GGA-PBEsol run on ordered Cd₀.₈Hg₀.₂S₀.₈Te₀.₂ [Imm2, no. 44] finished: shear modulus (VRH average) = 16.00 GPa, aggregate Young's modulus Y (VRH) = 43.85 GPa, Poisson's ratio (Voigt–Reuss–Hill average) = 0.370, longitudinal acoustic velocity (polycrystalline average) = 3.711 km s⁻¹, polycrystalline shear wave velocity = 1.684 km s⁻¹
PET-OMAD-S (machine-learned potential) run on Al₄Ga₂AsP₅ [P3m1, no. 156] finished: formation energy per atom = -0.5 eV atom⁻¹
PET-OMat-S+D3(BJ) (machine-learned potential) run on C₈H₁₈N₂O₄ [C2/m, no. 12], P = 1.5 GPa finished: min. optical phonon freq. at Γ (imag. as negative) = -116.5 cm⁻¹
MACE-MPA-0 (machine-learned potential) run on Ca2Cu2Zn [Immm] finished: min. optical phonon freq. at Γ (imag. as negative) = 85.98 cm⁻¹